DFT results

When SrNiP6 [C2/m] is calculated with r2SCAN, the average distance from the Ni site to its 4 nearest neighbors is 2.242 Å.
When Ca2NiGe2 [C2/m] is calculated with r2SCAN, the average distance from the Ni site to its 4 nearest neighbors is 2.449 Å.
When NiTaF6 [C2/m] is calculated with r2SCAN+rVV10, the average distance from the Ni site to its 4 nearest neighbors is 1.995 Å.
We ran PBEsol on NiRbSe2 [C2/c] and found that its average distance from the Ni site to its 4 nearest neighbors is 2.283 Å.